Task: estimate the MACE-MPA-0 (machine-learned potential) result for monoclinic BiO16Sb3V4 (P2) (remark: doubtful: the cell and its end members may not have kept one structure).
Answer: energy of mixing from BiVO4 and SbVO4 in the Pbcn structure -0.475 meV/atom